Computed values

With unimolecular rate theory on r²SCAN-D4//PBE0-D3(BJ), we obtain for gaseous BHI2 (10 Pa mixed with 100 Pa of N₂) (remark: the same calculation in ωB97M-V missed its lab check on main-group rates) a log10 of the total one-step unimolecular decomposition rate in s⁻¹ (100 °C) of -33.3, a log10 of the total one-step unimolecular decomposition rate in s⁻¹ (200 °C) of -23.8, a log10 of the total one-step unimolecular decomposition rate in s⁻¹ (300 °C) of -17.7 and a log10 of the total one-step unimolecular decomposition rate in s⁻¹ (400 °C) of -13.4.

With unimolecular rate theory on ωB97M-V//PBE0-D3(BJ), we obtain for gaseous Si2Cl6 (10 Pa in 100 Pa of N2) (remark: this method missed its lab check on main-group rates) a log10 of the total one-step unimolecular decomposition rate in s⁻¹ (100 °C) of -12.8, a log10 of the total one-step unimolecular decomposition rate in s⁻¹ (200 °C) of -7.2, a log10 of the total one-step unimolecular decomposition rate in s⁻¹ (300 °C) of -3.5, a log10 of the total one-step unimolecular decomposition rate in s⁻¹ (400 °C) of -1.0 and a temperature at which the total one-step unimolecular decomposition rate reaches 0.01 s⁻¹ of 355 °C.

Calculations on gaseous Al(C2H5)Cl2 (10 Pa mixed with 100 Pa of N₂) with unimolecular rate theory on PBE0-D3(BJ) (remark: the same calculation in ωB97M-V missed its lab check on main-group rates) yield a log10 of the total one-step unimolecular decomposition rate in s⁻¹ (100 °C) of -8.8, a log10 of the total one-step unimolecular decomposition rate in s⁻¹ (200 °C) of -4.3, a log10 of the total one-step unimolecular decomposition rate in s⁻¹ (300 °C) of -1.3, a log10 of the total one-step unimolecular decomposition rate in s⁻¹ (400 °C) of 0.8 and a temperature at which the total one-step unimolecular decomposition rate reaches 0.01 s⁻¹ of 275 °C.

With unimolecular rate theory on r²SCAN-D4//PBE0-D3(BJ), we obtain for gaseous Al(C2H5)I2 (10 Pa mixed with 100 Pa of N₂) (remark: the same calculation in ωB97M-V missed its lab check on main-group rates) a log10 of the total one-step unimolecular decomposition rate in s⁻¹ (100 °C) of -6.4, a log10 of the total one-step unimolecular decomposition rate in s⁻¹ (200 °C) of -2.4, a log10 of the total one-step unimolecular decomposition rate in s⁻¹ (300 °C) of 0.3, a log10 of the total one-step unimolecular decomposition rate in s⁻¹ (400 °C) of 2.1 and a temperature at which the total one-step unimolecular decomposition rate reaches 0.01 s⁻¹ of 215 °C.

With unimolecular rate theory on ωB97M(2)//PBE0-D3(BJ), we obtain for gaseous SiHF3 (10 Pa mixed with 100 Pa of N₂) (remark: the same calculation in ωB97M-V missed its lab check on main-group rates) a log10 of the total one-step unimolecular decomposition rate in s⁻¹ (100 °C) of -37.1, a log10 of the total one-step unimolecular decomposition rate in s⁻¹ (200 °C) of -26.3, a log10 of the total one-step unimolecular decomposition rate in s⁻¹ (300 °C) of -19.2 and a log10 of the total one-step unimolecular decomposition rate in s⁻¹ (400 °C) of -14.3.

With unimolecular rate theory on PBE0-D3(BJ), we obtain for gaseous Zn(N(CH3)2)(C2H5) (10 Pa in 100 Pa of N2) (remark: the same calculation in ωB97M-V missed its lab check on main-group rates) a log10 of the total one-step unimolecular decomposition rate in s⁻¹ (100 °C) of -11.4, a log10 of the total one-step unimolecular decomposition rate in s⁻¹ (200 °C) of -6.3, a log10 of the total one-step unimolecular decomposition rate in s⁻¹ (300 °C) of -3.0, a log10 of the total one-step unimolecular decomposition rate in s⁻¹ (400 °C) of -0.6 and a temperature at which the total one-step unimolecular decomposition rate reaches 0.01 s⁻¹ of 335 °C.

Calculations on gaseous cyclo[CH2CH2CH2CH2CHCH] (10 Pa mixed with 100 Pa of N₂) with unimolecular rate theory on ωB97M-V//PBE0-D3(BJ) (remark: this method missed its lab check on main-group rates; faster routes may be missing) yield a log10 of the total one-step unimolecular decomposition rate in s⁻¹ (100 °C) of -23.9, a log10 of the total one-step unimolecular decomposition rate in s⁻¹ (200 °C) of -16.1, a log10 of the total one-step unimolecular decomposition rate in s⁻¹ (300 °C) of -11.0, a log10 of the total one-step unimolecular decomposition rate in s⁻¹ (400 °C) of -7.4 and a temperature at which the total one-step unimolecular decomposition rate reaches 0.01 s⁻¹ of 635 °C.

Calculations on gaseous Al(C2H5)2I (10 Pa mixed with 100 Pa of N₂) with unimolecular rate theory on ωB97M(2)//PBE0-D3(BJ) (remark: the same calculation in ωB97M-V missed its lab check on main-group rates) yield a log10 of the total one-step unimolecular decomposition rate in s⁻¹ (100 °C) of -7.6, a log10 of the total one-step unimolecular decomposition rate in s⁻¹ (200 °C) of -3.2, a log10 of the total one-step unimolecular decomposition rate in s⁻¹ (300 °C) of -0.3, a log10 of the total one-step unimolecular decomposition rate in s⁻¹ (400 °C) of 1.7 and a temperature at which the total one-step unimolecular decomposition rate reaches 0.01 s⁻¹ of 235 °C.

With unimolecular rate theory on r²SCAN-D4//PBE0-D3(BJ), we obtain for gaseous BHCl2 (10 Pa mixed with 100 Pa of N₂) (remark: the same calculation in ωB97M-V missed its lab check on main-group rates) a log10 of the total one-step unimolecular decomposition rate in s⁻¹ (100 °C) of -38.6, a log10 of the total one-step unimolecular decomposition rate in s⁻¹ (200 °C) of -28.0, a log10 of the total one-step unimolecular decomposition rate in s⁻¹ (300 °C) of -21.1 and a log10 of the total one-step unimolecular decomposition rate in s⁻¹ (400 °C) of -16.3.

Calculations on gaseous Al(CH3CH(CH2)CH3)F2 (10 Pa in 100 Pa of N2) with unimolecular rate theory on ωB97M(2)//PBE0-D3(BJ) (remark: the same calculation in ωB97M-V missed its lab check on main-group rates; faster routes may be missing) yield a log10 of the total one-step unimolecular decomposition rate in s⁻¹ (100 °C) of -10.0, a log10 of the total one-step unimolecular decomposition rate in s⁻¹ (200 °C) of -5.1, a log10 of the total one-step unimolecular decomposition rate in s⁻¹ (300 °C) of -1.8, a log10 of the total one-step unimolecular decomposition rate in s⁻¹ (400 °C) of 0.5 and a temperature at which the total one-step unimolecular decomposition rate reaches 0.01 s⁻¹ of 295 °C.

Calculations on gaseous Al(CH3CH(CH2)CH3)2(CH3) (10 Pa mixed with 100 Pa of N₂) with unimolecular rate theory on PBE0-D3(BJ) (remark: the same calculation in ωB97M-V missed its lab check on main-group rates) yield a log10 of the total one-step unimolecular decomposition rate in s⁻¹ (100 °C) of -1.7, a log10 of the total one-step unimolecular decomposition rate in s⁻¹ (200 °C) of 1.4, a log10 of the total one-step unimolecular decomposition rate in s⁻¹ (300 °C) of 3.5, a log10 of the total one-step unimolecular decomposition rate in s⁻¹ (400 °C) of 4.9 and a temperature at which the total one-step unimolecular decomposition rate reaches 0.01 s⁻¹ of 90 °C.

Calculations on gaseous SiH3N(CH3)2 (10 Pa mixed with 100 Pa of N₂) with unimolecular rate theory on ωB97M-V//PBE0-D3(BJ) (remark: this method missed its lab check on main-group rates) yield a log10 of the total one-step unimolecular decomposition rate in s⁻¹ (100 °C) of -22.4, a log10 of the total one-step unimolecular decomposition rate in s⁻¹ (200 °C) of -14.8, a log10 of the total one-step unimolecular decomposition rate in s⁻¹ (300 °C) of -9.8, a log10 of the total one-step unimolecular decomposition rate in s⁻¹ (400 °C) of -6.3 and a temperature at which the total one-step unimolecular decomposition rate reaches 0.01 s⁻¹ of 575 °C.

Calculations on gaseous CH2CCHC(CH2)OH (10 Pa mixed with 100 Pa of N₂) with unimolecular rate theory on r²SCAN-D4//PBE0-D3(BJ) (remark: the same calculation in ωB97M-V missed its lab check on main-group rates; faster routes may be missing) yield a log10 of the total one-step unimolecular decomposition rate in s⁻¹ (100 °C) of -25.8, a log10 of the total one-step unimolecular decomposition rate in s⁻¹ (200 °C) of -17.6, a log10 of the total one-step unimolecular decomposition rate in s⁻¹ (300 °C) of -12.1, a log10 of the total one-step unimolecular decomposition rate in s⁻¹ (400 °C) of -8.1 and a temperature at which the total one-step unimolecular decomposition rate reaches 0.01 s⁻¹ of 620 °C.

Calculations on gaseous SiH3I (10 Pa in 100 Pa of N2) with unimolecular rate theory on ωB97M(2)//PBE0-D3(BJ) (remark: the same calculation in ωB97M-V missed its lab check on main-group rates) yield a log10 of the total one-step unimolecular decomposition rate in s⁻¹ (100 °C) of -22.9, a log10 of the total one-step unimolecular decomposition rate in s⁻¹ (200 °C) of -15.5, a log10 of the total one-step unimolecular decomposition rate in s⁻¹ (300 °C) of -10.6, a log10 of the total one-step unimolecular decomposition rate in s⁻¹ (400 °C) of -7.3 and a temperature at which the total one-step unimolecular decomposition rate reaches 0.01 s⁻¹ of 670 °C.

Calculations on gaseous Zn(C2H5)(acac) (10 Pa in 100 Pa of N2, acac: acetylacetonate) with unimolecular rate theory on r²SCAN-D4//PBE0-D3(BJ) (remark: the same calculation in ωB97M-V missed its lab check on main-group rates) yield a log10 of the total one-step unimolecular decomposition rate in s⁻¹ (100 °C) of -13.5, a log10 of the total one-step unimolecular decomposition rate in s⁻¹ (200 °C) of -8.0, a log10 of the total one-step unimolecular decomposition rate in s⁻¹ (300 °C) of -4.1, a log10 of the total one-step unimolecular decomposition rate in s⁻¹ (400 °C) of -0.7 and a temperature at which the total one-step unimolecular decomposition rate reaches 0.01 s⁻¹ of 360 °C.

With unimolecular rate theory on PBE0-D3(BJ), we obtain for gaseous Al(CH3CH(CH2)CH3)2(Me-amd) (10 Pa in 100 Pa of N2, Me-amd: N,N'-dimethylacetamidinate) (remark: the same calculation in ωB97M-V missed its lab check on main-group rates; faster routes may be missing) a log10 of the total one-step unimolecular decomposition rate in s⁻¹ (100 °C) of -17.6, a log10 of the total one-step unimolecular decomposition rate in s⁻¹ (200 °C) of -11.1, a log10 of the total one-step unimolecular decomposition rate in s⁻¹ (300 °C) of -6.8, a log10 of the total one-step unimolecular decomposition rate in s⁻¹ (400 °C) of -3.4 and a temperature at which the total one-step unimolecular decomposition rate reaches 0.01 s⁻¹ of 445 °C.